formula & case & method & remark & silicon partial atomic charge (IAO scheme, ground state) [e] \\
\hline
SiO2 on Si(001) under 1.5% biaxial tension & Si atom (bonded to 3 Si at 2.30 to 2.36 Å; 0.0 Å from the defect's centre; 0.9 Å into the Si from the interface) at a Si dangling bond (backed by three Si, a centre of the Pb family) (charge 0; spin moment 1 μB; 0.9 Å into the Si from the interface) in a stack & DFT-HSE06 & one small model of the interface & -0.08 \\